optB88-vdW//rev-vdW-DF2 run on SiH* → H* + Si* on Mo(110) (remark: not checked against measurements) finished: ΔE_rxn (species adsorbed separately) = -0.34 eV
rev-vdW-DF2 run on loss of one H atom from adsorbed CH3C(C)CHC(CH)CH3 to the Ru(10-15) surface, leaving CH3C(CH)CHC(C)CH2* and H* (remark: not checked against measurements) finished: ΔE_rxn (species adsorbed separately) = -0.34 eV
optB88-vdW//r2SCAN+rVV10 run on amorphous SiO2 with 4.1 OH per nm², reaction Ru(tmm)(CO)3 → Ru(tmm)(CO)2* + CO (Ru(tmm)(CO)3 = tricarbonyl(trimethylenemethane)ruthenium), 1.45 nm² cell (remark: not checked against measurements; one patch of a glass that a learned potential made; the slab has a lower form) finished: reaction energy from the separated reactants to the adsorbed products = 0.57 eV, E(separated products) − E(separated reactants) = 0.67 eV, desorption energy of the gaseous by-product = 0.10 eV